First-principles data

| compound | symmetry | system | method | remark | result | experimental value |
|---|---|---|---|---|---|---|
| CuRu3 | Pm-3m | - | r²SCAN | doubtful: it includes the strain energy of another functional's geometry | energy of mixing from Cu and Ru in the Fm-3m structure 245.2 meV/atom | - |
| BiPd (11-20) | P6_3/mmc, #194 | 8.5 Å film | PBE | - | work function 4.2 eV | - |
| SiO2 (100) | P2_1, #4 | 13.1 Å film | HSE06@PBE | - | calculated band gap 3.6 eV | bulk SiO2 (α-quartz, P3121): band gap 8.9 eV |
| MoB4 | Immm, #71 | - | LDA | - | density of states within about 0.4 eV of the Fermi level 0.101 states/eV per atom | - |
| Fe3Si | Fm-3m | (110) surface, 5.9 Å film | PBE | - | mean distance to the nearest neighbour 2.420 Å; distance between the film's outermost nuclei 4.016 Å; shortest distance between two atoms 2.411 Å | - |
| SnSi2Ge3 | P3m1, #156 | point defect Sb(Sn), 1 in 4 | PET-OMat-S (machine-learned potential) | - | substitution energy 0.3 eV | - |
| MoVS2Te2 | P-6m2, #187 | - | AM05 | - | density of states within about 0.4 eV of the Fermi level 0.486 states/eV per atom; spin polarisation near the Fermi level -18.89 %; largest spin moment on one atom 0.691 μB | - |
| MgP2TiS6 | C2 | sheet, 2 layers | r²SCAN | not the ground state | ionization energy 4.7 eV | - |
| ZrTa2C3 | P-3m1, #164 | point defect Ti(Zr), 1 in 4 | r²SCAN | - | substitution energy 0.2 eV | - |
| Nb2CN (001) | Pmmn, #59 | 6.3 Å film | r²SCAN | - | work function 3.2 eV | - |
| BaSrHf2O6 | Amm2, #38 | - | PBEsol0 | - | calculated band gap 5.8 eV | - |
| polar orthorhombic ZrO2 (010) | - | 5.1 Å film | HSE06@PBE | - | electron affinity 3.4 eV | ZrO2 (phase not stated): electron affinity 2.4 eV |
| ordered Hf0.5Zr1.5Ga | Fmm2, #42 | - | LDA | doubtful: it includes the strain energy of another functional's geometry | energy of mixing from Zr2Ga and Hf2Ga in the I4/mcm structure 2.560 meV/atom | - |
| Bi2Sb2SeTe5 | C2/m, #12 | two-dimensional (2D) nanosheet, 3 layers | PBEsol+D3 | - | ionization energy 5.0 eV | - |
| TiGeSi2C2Sn2 | P3m1, #156 | - | PBE | - | energy of formation 0.6 eV/atom | - |
| GaLuO3 | Cm, #8 | neutral point defect V(Ga) (4-fold site), 30-atom cell | r2SCAN+D4 | - | net spin moment of the cell 3 μB; largest spin moment on one atom 0.533 μB | - |